At the r²SCAN level, a S-on-Se substitution in orthorhombic Hg3 Mg1 Se2 Te2 (Cmm2) (substitution level 1/8) shows a calculated largest eigenvalue gap in the neighborhood of the Fermi level of 0.281 eV and a calculated electronic gap between occupied and empty levels of 0.281 eV.
At the BEEF-vdW level, a P-on-N substitution (4-fold site) in β-NaN₃ (substitution level 1/39) shows a calculated largest eigenvalue gap in the neighborhood of the Fermi level of 3.017 eV and a calculated electronic gap between occupied and empty levels of 3.017 eV.
At the HSE level, monoclinic Co1 O6 Re1 Sr2 (P2₁/c) (remark: not the ground state; doubtful) shows a calculated largest eigenvalue gap in the neighborhood of the Fermi level of 0.718 eV, a calculated electronic gap between occupied and empty levels of 0.718 eV and a largest local magnetic moment (spin contribution) of 2.713 μ_B.
According to r²SCAN, a neutral Te vacancy (site 1 of 6) in Cd4Hg3SeTe6 (P1) (28-atom cell) has a calculated largest eigenvalue gap in the neighborhood of the Fermi level of 0.784 eV and a calculated electronic gap between occupied and empty levels of 0.784 eV.
At the DFT-LDA level, a neutral As vacancy (site 6 of 6) in Al7PAs6 (R3m) (42-atom cell) (remark: doubtful: the moment doesn't fit the electron count, so bands are partly filled on this k-mesh) shows a calculated largest eigenvalue gap in the neighborhood of the Fermi level of 0.645 eV and a calculated electronic gap between occupied and empty levels of 0.000 eV.
According to DD-RSH-CAM, a Sb-on-P substitution in tetragonal O8 P1 V1 Y2 (I4̄m2) (substitution level 1/4) has a calculated largest eigenvalue gap in the neighborhood of the Fermi level of 6.810 eV and a calculated electronic gap between occupied and empty levels of 6.810 eV.
At the HSE level, a Hg-on-Al substitution (site 2 of 3) in rhombohedral Al5 Ga1 P6 (R3) (substitution level 1/20) (remark: doubtful: the cell isn't fully relaxed) shows a calculated largest eigenvalue gap in the neighborhood of the Fermi level of 2.307 eV and a calculated electronic gap between occupied and empty levels of 0.000 eV.
According to TASK, a neutral N vacancy (next to 3 Al and 3 Sc) in Sc3InAl2N6 (C2/m) (36-atom cell) has a calculated largest eigenvalue gap in the neighborhood of the Fermi level of 1.220 eV and a calculated electronic gap between occupied and empty levels of 0.000 eV.